- GaFe3O6 in R3: DFT-PBEsol net moment 0.70 μB/atom
- O4TaTi in I41md: DFT-HSE06 net moment 0.17 μB/atom
- Mn4Se3Te in Amm2, two-dimensional structure, 2-layer slab: PBE+D3(BJ) net moment 0.71 μB/atom
- CoNiCu in Imm2: DFT-r2SCAN net moment 0.84 μB/atom
- Al2Co(11-20) surface in P-3m1, 4.1 Å thick film: DFT-PBEsol net moment 0.32 μB/atom
- O4PV(100) surface in I-4, 5.2 Å thick film: DFT-PBE net moment 0.33 μB/atom
- NiP2O6 (nickel metaphosphate) in P-31m: LDA+U (remark: not the ground state) net moment 0.22 μB/atom
- CoNiAg2Cu4 in Pm: DFT-r2SCAN net moment 0.33 μB/atom
- BaMn2P2 in I4/mmm: DFT-PBE net moment 0.59 μB/atom
- Ni3Fe, (111) film, about 8 Å thick, with Co for the outermost Ni: DFT-PBEsol net moment 1.59 μB/atom
- CoCu(11-20) surface in P-6m2, 6.2 Å thick film: DFT-PBE net moment 0.86 μB/atom
- B2 iron rhodium in Pm-3m: PW91 net moment 2.09 μB/atom; vs measured: saturation moment per atom = 1.85 μB (CsCl-type, polycrystal, 52.0 at.% Rh; high-temperature ferromagnetic phase, extrapolated to 0 K, magnetization)